DFT results

Ba4HfZr3O12 (Im-3m) by LDA => mass per unit volume 6.923 g/cm^3, ⟨dNN⟩ 2.244 Å, a-axis length 8.303 Å, average nearest-neighbor distance at the 6-coordinate Hf site 2.064 Å